Simulation summary

* cubic cuprous oxide (Pn-3m), Mo substitutional on Cu (Mo$_\text{Cu}$), 1 of 32 replaced: PBEsol total spin magnetic moment of the cell 4.926 μB, maximum site-projected spin moment 2.089 μB
* triclinic ZnCrPO$_5$ (P-1), neutral Li in an interstitial position (Li$_\text{i}$), calculated in a cell of 32 atoms: MS-B86bl (remark: doubtful: the moment doesn't fit the electron count, so bands are partly filled on this k-mesh) total spin magnetic moment of the cell 0.646 μB, maximum site-projected spin moment 3.298 μB